Task: estimate the strained cells' levels (r²SCAN, without spin-orbit coupling) result for SnGeSe2 [Cm, monoclinic] (temperature: 900, bands: hse06, carriers: holes, doping: 19).
Answer: hole deformation potential Ξh 3.4 eV

Q: What does strained cells' levels (r²SCAN, without spin-orbit coupling) give for CuHgCdInTe4 [I-4, tetragonal] (temperature: 600, bands: hse06, carriers: holes, doping: 19)?
A: The hole deformation potential Ξh is 2.3 eV.

Task: estimate the strained cells' levels (r²SCAN, without spin-orbit coupling) result for La3Au3Bi4 [I-43d] (temperature: 300, bands: hse06, carriers: holes, doping: 19).
Answer: hole deformation potential Ξh 1.1 eV

Q: What does strained cells' levels (r²SCAN, without spin-orbit coupling) give for InGeTe3 [P-31m]?
A: The hole deformation potential Ξh is 2.1 eV.

Q: What does strained cells' levels (r²SCAN, without spin-orbit coupling) give for HgZnTe2 [I-42d, tetragonal]?
A: The hole deformation potential Ξh is 2.6 eV.

Q: What does strained cells' levels (r²SCAN, without spin-orbit coupling) give for AuAlTe2 [I-42d, tetragonal] (temperature: 600, bands: hse06, carriers: holes, doping: 19)?
A: The hole deformation potential Ξh is 1.7 eV.

Q: What does strained cells' levels (r²SCAN, without spin-orbit coupling) give for Ag2MgGeSe4 [I-42m, tetragonal] (temperature: 900, bands: hse06, carriers: holes, doping: 19)?
A: The hole deformation potential Ξh is 1.8 eV.

Task: estimate the strained cells' levels (r²SCAN, without spin-orbit coupling) result for RbRh5S8 [C2/m, monoclinic] (temperature: 600, bands: hse06, carriers: holes, doping: 19).
Answer: hole deformation potential Ξh 1.1 eV

Task: estimate the strained cells' levels (r²SCAN, without spin-orbit coupling) result for PbLaInTe3 [Imm2, orthorhombic] (temperature: 600, bands: hse06, carriers: holes, doping: 19).
Answer: hole deformation potential Ξh 2.5 eV

Q: What does strained cells' levels (r²SCAN, without spin-orbit coupling) give for CuZn2Au3Si2Te8 [P-4]?
A: The hole deformation potential Ξh is 2.4 eV.

Task: estimate the strained cells' levels (r²SCAN, without spin-orbit coupling) result for rock-salt scandium nitride [Fm-3m, cubic] (temperature: 300, bands: hse06, carriers: holes, doping: 19).
Answer: hole deformation potential Ξh 3.1 eV

Task: estimate the strained cells' levels (r²SCAN, without spin-orbit coupling) result for Lu3YC3 [R3c] (temperature: 600, bands: hse06, carriers: holes, doping: 19).
Answer: hole deformation potential Ξh 1.1 eV

Task: estimate the strained cells' levels (r²SCAN, without spin-orbit coupling) result for Tl2ZnSiTe4 [I-42m, tetragonal] (temperature: 600, bands: hse06, carriers: holes, doping: 19).
Answer: hole deformation potential Ξh 2.5 eV

Q: What does strained cells' levels (r²SCAN, without spin-orbit coupling) give for Sn2As3P [Pbam, orthorhombic]?
A: The hole deformation potential Ξh is 1.9 eV.

Task: estimate the strained cells' levels (r²SCAN, without spin-orbit coupling) result for Zn2SbAs [Pca21] (temperature: 600, bands: hse06, carriers: holes, doping: 19).
Answer: hole deformation potential Ξh 1.9 eV

Task: estimate the strained cells' levels (r²SCAN, without spin-orbit coupling) result for half-Heusler VCoSn [F-43m, cubic] (temperature: 300, bands: hse06, carriers: holes, doping: 19).
Answer: hole deformation potential Ξh 0.9 eV

Task: estimate the strained cells' levels (r²SCAN, without spin-orbit coupling) result for Li2Ti2NiPdIn2 [P-4m2, tetragonal] (temperature: 600, bands: hse06, carriers: holes, doping: 19).
Answer: hole deformation potential Ξh 1.3 eV

Task: estimate the strained cells' levels (r²SCAN, without spin-orbit coupling) result for Y3AgCuAuTe6 [Cm, monoclinic].
Answer: hole deformation potential Ξh 1.7 eV

Task: estimate the strained cells' levels (r²SCAN, without spin-orbit coupling) result for Ag3CuSi2Te6 [P1, triclinic] (temperature: 300, bands: hse06, carriers: holes, doping: 19).
Answer: hole deformation potential Ξh 2.2 eV

Task: estimate the strained cells' levels (r²SCAN, without spin-orbit coupling) result for half-Heusler ScNiBi (temperature: 300, bands: hse06, carriers: holes, doping: 19).
Answer: hole deformation potential Ξh 1.9 eV

Task: estimate the strained cells' levels (r²SCAN, without spin-orbit coupling) result for Cu3Au3Ta2Te8 [R3m, rhombohedral] (temperature: 600, bands: hse06, carriers: holes, doping: 19).
Answer: hole deformation potential Ξh 1.6 eV

Q: What does strained cells' levels (r²SCAN, without spin-orbit coupling) give for SnS2 [Fd-3m]?
A: The hole deformation potential Ξh is 0.8 eV.

Q: What does strained cells' levels (r²SCAN, without spin-orbit coupling) give for SnGeTe2 [R3m, rhombohedral] (temperature: 600, bands: hse06, carriers: holes, doping: 19)?
A: The hole deformation potential Ξh is 3.2 eV.

Q: What does strained cells' levels (r²SCAN, without spin-orbit coupling) give for CsGaP2 [Cmme, orthorhombic]?
A: The hole deformation potential Ξh is 1.8 eV.

Q: What does strained cells' levels (r²SCAN, without spin-orbit coupling) give for Ag3AuSb4Te4 [Pc, monoclinic] (temperature: 600, bands: hse06, carriers: holes, doping: 19)?
A: The hole deformation potential Ξh is 2.9 eV.

Q: What does strained cells' levels (r²SCAN, without spin-orbit coupling) give for LiTiCoSi [F-43m, cubic] (temperature: 900, bands: hse06, carriers: holes, doping: 19)?
A: The hole deformation potential Ξh is 1.6 eV.

Task: estimate the strained cells' levels (r²SCAN, without spin-orbit coupling) result for TaCoGe [F-43m] (temperature: 300, bands: hse06, carriers: holes, doping: 19).
Answer: hole deformation potential Ξh 1.4 eV

Task: estimate the strained cells' levels (r²SCAN, without spin-orbit coupling) result for Cu2S [P43212] (temperature: 600, bands: hse06, carriers: holes, doping: 19).
Answer: hole deformation potential Ξh 2.6 eV

Task: estimate the strained cells' levels (r²SCAN, without spin-orbit coupling) result for Sn5TeS4 [Cmc21, orthorhombic] (temperature: 600, bands: hse06, carriers: holes, doping: 19).
Answer: hole deformation potential Ξh 1.9 eV

Q: What does strained cells' levels (r²SCAN, without spin-orbit coupling) give for NaHg2InTe4 [I-4, tetragonal] (temperature: 600, bands: hse06, carriers: holes, doping: 19)?
A: The hole deformation potential Ξh is 1.2 eV.

Task: estimate the strained cells' levels (r²SCAN, without spin-orbit coupling) result for Cs3In13As10 [R3m] (temperature: 600, bands: hse06, carriers: holes, doping: 19).
Answer: hole deformation potential Ξh 0.8 eV

Task: estimate the strained cells' levels (r²SCAN, without spin-orbit coupling) result for half-Heusler yttrium platinum antimonide (temperature: 300, bands: hse06, carriers: holes, doping: 19).
Answer: hole deformation potential Ξh 2.1 eV